{"compound": "germanium (100)-(2×1) whose dimers each hold one OH and one hydrogen, all OH on the same side of the row, after 2.3 OH per nm² are replaced by fluorine", "system": "1.28 nm² supercell", "method": "r²SCAN+rVV10", "mean net atomic charge (Bader) of added F with 1 Ge neighbours [e]": -0.72, "⟨d(F–Ge)⟩ for added F bonded to 1 Ge [Å]": 1.754}
{"compound": "GaN(10-10) terminated by one OH per top Ga and one H per top N, after OH→Cl substitution of 1.0 per nm²", "system": "0.99 nm² supercell", "method": "r²SCAN+rVV10", "mean net atomic charge (Bader) of added Cl with 1 Ga neighbours [e]": -0.64, "⟨d(Cl–Ga)⟩ for added Cl bonded to 1 Ga [Å]": 2.194}